Simulation summary

At the harmonic transition-state theory on rev-vdW-DF2 level, (CH3)3CNH2* → CH3C(CH2)(CH3)NH2* + H* on Cp-precovered Ru(0001) (1.9 Cp/nm²) (supercell area of 1.59 nm²) (remark: this method missed its lab check on clean surfaces' barriers; any barrier to entering the layer is left out; may be too fast, as any rise to the separated fragments isn't counted) shows a log10 of the reaction probability per collision from the gas (300 °C, if the layer doesn't block it) of -0.8.

According to harmonic transition-state theory on optB88-vdW//rev-vdW-DF2, the reaction AlH3(N(CH3)3)* → AlH3* + N(CH3)3* on Rh(111) precovered with 1.9 acac per nm² (1.57 nm² cell, acac: acetylacetonate) (remark: the same calculation in rev-vdW-DF2 missed its lab check on clean surfaces' barriers; the barrier may be too high, as the path starts above the reactants' lowest state; only an estimate, as no saddle converged; may be too fast, as any rise to the separated fragments isn't counted) has a log10 of the reaction probability per collision from the gas (300 °C, if the layer doesn't block it) of 0.0.